Calculated properties

With r2SCAN+rVV10, we obtain for K3GaBi2 [Ibam] a NN Ga–Bi separation of 2.83 Å and a NN K–Bi separation of 3.47 Å. Calculations on YSc2Pd4Al [R-3m] with r²SCAN yield a NN Pd–Al separation of 2.53 Å, a NN Sc–Pd separation of 2.70 Å and a NN Y–Pd separation of 3.02 Å. With r2SCAN+rVV10, we obtain for Ba4RhAuCl2 [P2/m] a NN Ba–Rh separation of 3.04 Å, a NN Ba–Au separation of 3.20 Å and a NN Ba–Cl separation of 3.29 Å. With r2SCAN+rVV10, we obtain for RbIn2SnBr5 [Cmc2_1] a NN Sn–Br separation of 2.87 Å, a NN In–Br separation of 3.10 Å and a NN Rb–Br separation of 3.29 Å. With r2SCAN+rVV10, we obtain for GdAg3Te3 [R-3] a NN Ag–Te separation of 2.79 Å and a NN Gd–Te separation of 3.11 Å. With r²SCAN, we obtain for Mg2Zn15Ga2 [R-3m] a shortest Ga–Ga distance of 2.51 Å, a shortest Zn–Zn distance of 2.54 Å and a NN Mg–Zn separation of 2.99 Å. With r²SCAN, we obtain for V2CoRh5 [Pbam] a NN V–Rh separation of 2.56 Å and a NN Co–Rh separation of 2.58 Å. With r2SCAN+rVV10, we obtain for ScH2Cl [R-3m] a NN Sc–H separation of 1.98 Å and a NN Sc–Cl separation of 2.60 Å. With r2SCAN+U, we obtain for LiPuSnCl6 [P-31c] a NN Li–Cl separation of 2.59 Å, a NN Pu–Cl separation of 2.73 Å and a NN Sn–Cl separation of 2.86 Å. Calculations on PbCuCoF6 [C2/c] with r2SCAN+U yield a NN Cu–F separation of 1.93 Å, a NN Co–F separation of 1.99 Å and a NN Pb–F separation of 2.43 Å. With r2SCAN+U, we obtain for Mn2GeO4 [Imma] a NN Ge–O separation of 1.76 Å and a NN Mn–O separation of 2.13 Å. With r2SCAN+U+rVV10, we obtain for V(CO3)2 [P-1] a NN C–O separation of 1.26 Å and a NN V–O separation of 1.87 Å.